Computed values

compound  symmetry  method  result  measured
Li2YCuI6  No. 31  r2SCAN+rVV10  density 4.39 g/cm³; cohesive energy 3.24 eV/atom  -
Ni8O7  No. 47  DFT (r2SCAN)  density 6.90 g/cm³; energy above competing phases 97 meV/atom; cohesive energy 4.78 eV/atom  -
LiCaAs  No. 129  r2SCAN+rVV10  density 3.29 g/cm³; energy above competing phases 19 meV/atom; cohesive energy 3.52 eV/atom  -
Hf2ZrOs3Ir3Al3  P3m1  DFT (r2SCAN)  density 15.00 g/cm³; energy above competing phases 14 meV/atom; cohesive energy 7.12 eV/atom  -
Ag2TaNbO6  C2/m  DFT (r2SCAN)  density 6.82 g/cm³; energy above competing phases -3 meV/atom; cohesive energy 5.88 eV/atom  -
CaCdBe(SO4)F4  No. 119  DFT (r2SCAN)  density 3.86 g/cm³; cohesive energy 4.74 eV/atom  -
Hf3ZrO8  C2/c  DFT (r2SCAN)  density 7.41 g/cm³; energy above competing phases 37 meV/atom; cohesive energy 7.71 eV/atom  -
WOs3B6  No. 187  DFT (r2SCAN)  density 14.08 g/cm³; energy above competing phases 38 meV/atom; cohesive energy 7.23 eV/atom; states at Fermi level 0.27 per eV per atom  -
MgZnBe2Te4  Pc  DFT (r2SCAN)  density 4.82 g/cm³; energy above competing phases 31 meV/atom; cohesive energy 3.09 eV/atom  -
Co2ZnSi  P4/mmm  DFT (r2SCAN)  density 8.05 g/cm³; energy above competing phases -2 meV/atom; cohesive energy 4.15 eV/atom; states at Fermi level 0.24 per eV per atom  -
Mg7Cd(TeO4)(SO4)7  No. 1  r2SCAN0  density 3.47 g/cm³  -
Si9O17Te  No. 4  DFT (r2SCAN)  density 2.60 g/cm³; energy above competing phases 28 meV/atom; cohesive energy 6.26 eV/atom  -
YMnGe  No. 129  DFT (r2SCAN)  density 5.98 g/cm³; energy above competing phases -47 meV/atom; cohesive energy 4.46 eV/atom; states at Fermi level 0.25 per eV per atom  -
RbMo2O4  No. 15  DFT (r2SCAN)  density 5.70 g/cm³; energy above competing phases 11 meV/atom; cohesive energy 5.39 eV/atom  -
K8FeSb7S16  No. 5  r2SCAN+rVV10  density 3.16 g/cm³; energy above competing phases 30 meV/atom; cohesive energy 3.39 eV/atom  -
ScPd5Ga2  No. 139  DFT (r2SCAN)  density 9.88 g/cm³; energy above competing phases -9 meV/atom; cohesive energy 4.55 eV/atom; states at Fermi level 0.23 per eV per atom  -
Al2VO4  Imma  r2SCAN+U  density 4.12 g/cm³; energy above competing phases 37 meV/atom  -
Cs2CaCl4  No. 139  DFT (r2SCAN)  density 2.97 g/cm³; energy above competing phases 0 meV/atom; cohesive energy 3.74 eV/atom  -
MgCrB4  No. 71  DFT (r2SCAN)  density 3.89 g/cm³; energy above competing phases 29 meV/atom; cohesive energy 5.25 eV/atom; states at Fermi level 0.15 per eV per atom  -
Nb2S  No. 129  r2SCAN+D4  density 6.97 g/cm³; energy above competing phases 32 meV/atom; states at Fermi level 0.68 per eV per atom  -
Li5Mo7N12  No. 12  DFT (r2SCAN)  density 6.38 g/cm³; energy above competing phases 35 meV/atom; states at Fermi level 0.30 per eV per atom  -
AlZr2Te2  No. 139  r2SCAN+rVV10  density 6.50 g/cm³; energy above competing phases 263 meV/atom; cohesive energy 4.82 eV/atom; states at Fermi level 0.81 per eV per atom  -
sulvanite-type copper tantalum selenide  -  r2SCAN+rVV10  density 6.45 g/cm³; energy above competing phases -70 meV/atom; cohesive energy 4.49 eV/atom  -
germanium(IV) oxide  No. 62  DFT (r2SCAN)  density 5.71 g/cm³; energy above competing phases 63 meV/atom  GeO2 (amorphous): density = 3.647 g/cm³